a t-Hf₀.₅Zr₀.₅O₂ (100) slab in vacuum (P42/nmc, 8 cation layers) (indexed with a = 3.6 Å, b = 3.6 Å, c = 5.2 Å, alternating Hf/Zr layers, no adsorbates) was studied in r2SCAN+rVV10 (remark: not checked against measurements; it may have no barrier to the lower form; only metastable; the k-mesh can miss a band edge), where its electron affinity (from the bulk band edge, mean of both faces) equals 2.42 eV.

a freestanding anatase (I41/amd) TiO₂ (101) slab with 6 cation layers (2×1 lateral cell (39 Å²), no adsorbates, 1 substitutional Hf at Ti sites, dopants in cation layer 1 from the surface) was studied in one-shot HSE06 on r2SCAN+rVV10 orbitals and geometries (remark: not checked against measurements; one-shot gaps come out too wide in this compound; the k-mesh can miss a band edge), where its electron affinity (face near the dopants) equals 4.42 eV, its electron affinity (far face) equals 4.27 eV and its calculated band gap (counting any surface states) equals 4.1 eV.

Within r2SCAN+rVV10, an unsupported 8-cation-layer (101) slab cleaved from ferroelectric o-HfO₂ (Pca21) (polar axis ∥ c, biaxial strain ε = +1.5%, uncapped) (remark: not checked against measurements; it may have no barrier to the lower form; only metastable; the k-mesh can miss a band edge) is found to have an electron affinity (from the bulk band edge, polarization's positive face) of 0.94 eV and an electron affinity (from the bulk band edge, polarization's negative face) of 2.55 eV.

Within one-shot HSE06 on r2SCAN+rVV10 orbitals and geometries, a freestanding anatase (I41/amd) TiO₂ (101) slab with 6 cation layers (2×1 cell, bare, doped with 1 N for O and 1 F for O per 39 Å² cell, dopants in the middle layers) (remark: not checked against measurements; one-shot gaps come out too wide in this compound; the k-mesh can miss a band edge) is found to have an electron affinity (mean of both faces) of 4.22 eV and a calculated band gap (counting any surface states) of 3.7 eV.